Simulation summary

According to r²SCAN, Ba3SrGa3 in P63/mmc has a Drude plasma energy ħΩ_p of 2.01 eV, a root-mean-square Fermi velocity of 3.14 ×10⁵ m/s, a λ × ρ_0 of 40.1 ×10⁻¹⁶ Ω m², a min. plasma freq. of 1.95 eV, a largest principal value of ω_p of 2.13 eV and a figure of merit ρλ along the optimal transport axis of 40.1 ×10⁻¹⁶ Ω m². According to r²SCAN, Nb2Pt3 in Immm has a Drude plasma energy ħΩ_p of 5.98 eV, a root-mean-square Fermi velocity of 6.25 ×10⁵ m/s, a λ × ρ_0 of 8.94 ×10⁻¹⁶ Ω m², a min. plasma freq. of 3.89 eV, a largest principal value of ω_p of 7.47 eV and a figure of merit ρλ along the optimal transport axis of 6.05 ×10⁻¹⁶ Ω m². At the r²SCAN level, MnNi6Pt5 in Cmmm shows a Drude plasma energy ħΩ_p of 5.46 eV, a root-mean-square Fermi velocity of 3.77 ×10⁵ m/s, a λ × ρ_0 of 8.43 ×10⁻¹⁶ Ω m², a min. plasma freq. of 4.93 eV, a largest principal value of ω_p of 5.73 eV and a figure of merit ρλ along the optimal transport axis of 7.70 ×10⁻¹⁶ Ω m². According to r²SCAN, Ca3Pt7Si4 in C2/m has a Drude plasma energy ħΩ_p of 2.91 eV, a root-mean-square Fermi velocity of 4.03 ×10⁵ m/s, a λ × ρ_0 of 24.7 ×10⁻¹⁶ Ω m², a min. plasma freq. of 2.57 eV, a largest principal value of ω_p of 3.08 eV and a figure of merit ρλ along the optimal transport axis of 22.0 ×10⁻¹⁶ Ω m². At the r²SCAN level, SrLaPt4 in F-43m shows a Drude plasma energy ħΩ_p of 4.39 eV, a root-mean-square Fermi velocity of 4.45 ×10⁵ m/s and a λ × ρ_0 of 12.2 ×10⁻¹⁶ Ω m². According to r²SCAN, V4FeGe3 in I4/mcm has a Drude plasma energy ħΩ_p of 1.03 eV, a root-mean-square Fermi velocity of 1.22 ×10⁵ m/s, a λ × ρ_0 of 63.7 ×10⁻¹⁶ Ω m², a min. plasma freq. of 1.00 eV, a largest principal value of ω_p of 1.10 eV and a figure of merit ρλ along the optimal transport axis of 50.3 ×10⁻¹⁶ Ω m². According to r²SCAN, LaY2AlN in P4/mmm has a Drude plasma energy ħΩ_p of 3.11 eV, a root-mean-square Fermi velocity of 4.59 ×10⁵ m/s, a λ × ρ_0 of 23.5 ×10⁻¹⁶ Ω m², a min. plasma freq. of 2.98 eV, a largest principal value of ω_p of 3.17 eV and a figure of merit ρλ along the optimal transport axis of 22.7 ×10⁻¹⁶ Ω m². At the r²SCAN level, YbNiIn2 in Cmcm shows a Drude plasma energy ħΩ_p of 3.84 eV, a root-mean-square Fermi velocity of 3.76 ×10⁵ m/s, a λ × ρ_0 of 13.5 ×10⁻¹⁶ Ω m², a min. plasma freq. of 3.57 eV, a largest principal value of ω_p of 3.99 eV and a figure of merit ρλ along the optimal transport axis of 12.4 ×10⁻¹⁶ Ω m². According to r²SCAN, YbAuIn in P-62m has a Drude plasma energy ħΩ_p of 3.49 eV, a root-mean-square Fermi velocity of 3.31 ×10⁵ m/s, a λ × ρ_0 of 15.2 ×10⁻¹⁶ Ω m², a min. plasma freq. of 3.02 eV, a largest principal value of ω_p of 4.28 eV and a figure of merit ρλ along the optimal transport axis of 10.8 ×10⁻¹⁶ Ω m². According to r²SCAN, NdMg2Cu9 in P63/mmc has a Drude plasma energy ħΩ_p of 3.87 eV, a root-mean-square Fermi velocity of 4.49 ×10⁵ m/s, a λ × ρ_0 of 16.1 ×10⁻¹⁶ Ω m², a min. plasma freq. of 3.30 eV, a largest principal value of ω_p of 4.83 eV and a figure of merit ρλ along the optimal transport axis of 10.7 ×10⁻¹⁶ Ω m². At the r²SCAN level, Sr2IrAu3Sn4 in P-4m2 shows a Drude plasma energy ħΩ_p of 4.78 eV, a root-mean-square Fermi velocity of 6.71 ×10⁵ m/s, a λ × ρ_0 of 15.4 ×10⁻¹⁶ Ω m², a min. plasma freq. of 2.92 eV, a largest principal value of ω_p of 5.47 eV and a figure of merit ρλ along the optimal transport axis of 11.5 ×10⁻¹⁶ Ω m². At the r²SCAN level, Y7Rh20B14 in Fmmm shows a Drude plasma energy ħΩ_p of 2.58 eV, a root-mean-square Fermi velocity of 3.06 ×10⁵ m/s, a λ × ρ_0 of 24.3 ×10⁻¹⁶ Ω m², a min. plasma freq. of 2.46 eV, a largest principal value of ω_p of 2.77 eV and a figure of merit ρλ along the optimal transport axis of 22.4 ×10⁻¹⁶ Ω m². At the r²SCAN level, Sr2ZrIrO6 in Fm-3m shows a Drude plasma energy ħΩ_p of 2.20 eV, a root-mean-square Fermi velocity of 2.92 ×10⁵ m/s, a λ × ρ_0 of 30.9 ×10⁻¹⁶ Ω m² and a transport spin polarization P_t of -100 %. According to r²SCAN, BaAgGa in C2/m has a Drude plasma energy ħΩ_p of 2.90 eV, a root-mean-square Fermi velocity of 4.71 ×10⁵ m/s, a λ × ρ_0 of 31.8 ×10⁻¹⁶ Ω m², a min. plasma freq. of 1.91 eV, a largest principal value of ω_p of 3.55 eV and a figure of merit ρλ along the optimal transport axis of 21.5 ×10⁻¹⁶ Ω m². According to r²SCAN, YPdCu4 in F-43m has a Drude plasma energy ħΩ_p of 4.74 eV, a root-mean-square Fermi velocity of 4.22 ×10⁵ m/s and a λ × ρ_0 of 11.3 ×10⁻¹⁶ Ω m². At the r²SCAN level, Pd6PtGa2 in Fmmm shows a Drude plasma energy ħΩ_p of 5.57 eV, a root-mean-square Fermi velocity of 6.37 ×10⁵ m/s, a λ × ρ_0 of 10.6 ×10⁻¹⁶ Ω m², a min. plasma freq. of 5.19 eV, a largest principal value of ω_p of 5.89 eV and a figure of merit ρλ along the optimal transport axis of 9.79 ×10⁻¹⁶ Ω m². At the r²SCAN level, Ca5Zn4Al in P4/mmm shows a Drude plasma energy ħΩ_p of 5.64 eV, a root-mean-square Fermi velocity of 7.14 ×10⁵ m/s, a λ × ρ_0 of 11.7 ×10⁻¹⁶ Ω m², a min. plasma freq. of 5.27 eV, a largest principal value of ω_p of 5.81 eV and a figure of merit ρλ along the optimal transport axis of 11.0 ×10⁻¹⁶ Ω m². According to r2SCAN+rVV10, Ag2SnSbS4 in Pmn21 has a Drude plasma energy ħΩ_p of 3.29 eV, a root-mean-square Fermi velocity of 4.48 ×10⁵ m/s, a λ × ρ_0 of 21.7 ×10⁻¹⁶ Ω m², a min. plasma freq. of 2.95 eV, a largest principal value of ω_p of 3.71 eV and a figure of merit ρλ along the optimal transport axis of 18.7 ×10⁻¹⁶ Ω m². According to r²SCAN, Ca2ScS3 in P-3m1 has a Drude plasma energy ħΩ_p of 3.11 eV, a root-mean-square Fermi velocity of 5.24 ×10⁵ m/s, a λ × ρ_0 of 27.2 ×10⁻¹⁶ Ω m², a min. plasma freq. of 1.40 eV, a largest principal value of ω_p of 3.68 eV and a figure of merit ρλ along the optimal transport axis of 19.5 ×10⁻¹⁶ Ω m². According to r²SCAN, CaMg2Au4 in Immm has a Drude plasma energy ħΩ_p of 5.38 eV, a root-mean-square Fermi velocity of 8.78 ×10⁵ m/s, a λ × ρ_0 of 15.9 ×10⁻¹⁶ Ω m², a min. plasma freq. of 4.98 eV, a largest principal value of ω_p of 5.89 eV and a figure of merit ρλ along the optimal transport axis of 13.0 ×10⁻¹⁶ Ω m². At the r²SCAN level, Ca2Au5Zn5 in Pmmm shows a Drude plasma energy ħΩ_p of 6.28 eV, a root-mean-square Fermi velocity of 8.51 ×10⁵ m/s, a λ × ρ_0 of 11.6 ×10⁻¹⁶ Ω m², a min. plasma freq. of 5.40 eV, a largest principal value of ω_p of 7.51 eV and a figure of merit ρλ along the optimal transport axis of 8.69 ×10⁻¹⁶ Ω m². According to r²SCAN, Ba2Ag5Al5 in Amm2 has a Drude plasma energy ħΩ_p of 2.71 eV, a root-mean-square Fermi velocity of 4.20 ×10⁵ m/s, a λ × ρ_0 of 30.4 ×10⁻¹⁶ Ω m², a min. plasma freq. of 2.63 eV, a largest principal value of ω_p of 2.80 eV and a figure of merit ρλ along the optimal transport axis of 28.8 ×10⁻¹⁶ Ω m². According to r²SCAN, Ba2CuZn3Ga4 in P-4m2 has a Drude plasma energy ħΩ_p of 4.57 eV, a root-mean-square Fermi velocity of 5.93 ×10⁵ m/s, a λ × ρ_0 of 15.2 ×10⁻¹⁶ Ω m², a min. plasma freq. of 3.68 eV, a largest principal value of ω_p of 4.95 eV and a figure of merit ρλ along the optimal transport axis of 12.6 ×10⁻¹⁶ Ω m². According to r²SCAN, Co3Se2S2 in C2/m has a Drude plasma energy ħΩ_p of 0.22 eV, a root-mean-square Fermi velocity of 1.69 ×10⁵ m/s, a min. plasma freq. of 0.18 eV and a largest principal value of ω_p of 0.25 eV.